Computed values

According to r2SCAN meta-GGA, monoclinic LaRhSb2 in C2/m, no. 12 has a density of states within about 0.4 eV of the Fermi energy of 0.709 states/eV per atom.